Calculated properties

formula	case	method	remark	additional specific resistance due to the solute [fΩ m²]	RA product [fΩ m²]	mean probability of electron backscattering at the interface [%]	area-normalized Landauer conductance [×10¹⁵ S/m²]
Zn impurity at the hcp Ru (11-23)[1-100] symmetric tilt GB	Ru-site substitution, solute areal density 1.21 nm⁻²	LAK + Landauer transport	the same calculation in r2SCAN missed its lab check on pure metals' clean boundaries; may not be converged	-0.003	0.654	53.3	0.8162
Mg at the Σ5 (310)[001] symmetric tilt grain boundary in bcc Mo	substituting for Mo, 6.37 solute atoms per nm²	PBEsol + Landauer transport	the same calculation in r2SCAN missed its lab check on pure metals' clean boundaries; the solute changed the boundary's structure; may not be converged	0.816	1.45	64.8	0.4457
Mg at the Σ11 (113)[1-10] symmetric tilt grain boundary in fcc Cu	substituting for Cu, 4.72 solute atoms per nm²	r2SCAN + Landauer transport	this method missed its lab check on pure metals' clean boundaries; may not be converged	0.0485	0.114	11.4	1.005